DFT results

## Hf2CoNi3Si4 in C222
SevenNet-l3i5 (machine-learned potential) results
remark: without LO-TO splitting
top zone-centre optical mode: 496 cm⁻¹

## lanthanum bismuth aluminum oxide (LaBiAl2O6) in #155
GGA-PBEsol results
calculated Eg: 2.6 eV